Computed values

At the r2SCAN+U+rVV10 level, C₆H₂₄Ba₂N₂NiO₂₄ (space group #2) shows a mean electron mass of 42.00 m_e.